First-principles data

Calculations on a pair made of an O monovacancy and a C atom occupying an O lattice site in m-HfO2 (on the O site with 3 Hf neighbours at a mean 2.08 Å and the O site with 3 Hf neighbours at a mean 2.08 Å, net spin 1 μB at charge +3 and 0 μB at charge +2, in a metastable form at charge +2) with DD-r²SCAN (remark: it has rearranged away from the named sites; one charge is never the lowest (negative U); such values missed their lab check) yield an emission FWHM at 0 K for electron capture in charge state +3 of 0.46 eV.

With HSE06-D3(BJ)//r²SCAN+rVV10 with a CCSD(T) cluster correction, we obtain for the etch step (*O)3SiF + HF(g) + H2O(g) → (*O)2SiF2 + *OH + H2O(g) (HF breaking the Si-O back bond, with H2O as the proton's relay; biaxially strained by -2%) on hydroxylated α-cristobalite SiO2(101) (4.9 OH/nm², single silanols) (1.57 nm² cell) (remark: not checked against measurements; a better way to the gas may need less) a desorption energy E_des of the volatile product of 0.67 eV.